First-principles data

| crystal | space group | system | functional | remark | ¹⁷O A-tensor eigenvalue of smallest magnitude [MHz] | intermediate-magnitude principal value of the ¹⁷O hyperfine tensor [MHz] | ¹⁷O HFC principal value A<sub>ii</sub> (greatest in magnitude) [MHz] | core-polarization contribution to the ¹⁷O isotropic hyperfine coupling constant [MHz] |
|---|---|---|---|---|---|---|---|---|
| m-HfO<sub>2</sub> | - | N-F pair (N<sub>O</sub>–F<sub>i</sub>), charge -1, spin 1/2, on the O site with 3 Hf at a mean 2.08 Å, about C1 symmetry, nucleus: O with 3 Hf at 2.04 to 2.09 Å, 2.44 Å from the atom with the most spin | hybrid DFT (HSE06) | this charge is never the stable one | -21.0 | -21.3 | -55.8 | 9.34 |
| alpha-quartz SiO<sub>2</sub> | - | N-Sn pair (NO–SnSi), charge 0, spin 1/2, about C1 symmetry, nucleus: O with 2 Si at 1.61 Å, 3.01 Å from the atom with the most spin | hybrid DFT (HSE06) | - | -1.12 | -1.14 | -4.23 | 0.57 |
| α-Al<sub>2</sub>O<sub>3</sub> | - | O vacancy (VO), charge +1, spin 1/2, about C2 symmetry, nucleus: O with 4 Al at 1.86 to 2.00 Å, 1.93 Å from the atom with the most spin, mean of 2 alike | hybrid DFT (HSE06) | - | -11.1 | -11.2 | -22.9 | 2.84 |
| MgO | Fm-3m | vacancy of Mg, charge -1, spin 1/2, about C4v symmetry, nucleus: O with 5 Mg at 2.14 to 2.22 Å, with the most spin | hybrid DFT (HSE06) | HSE06, which gave the structure, may spread the hole too far | 66.5 | 66.5 | -275 | 95.7 |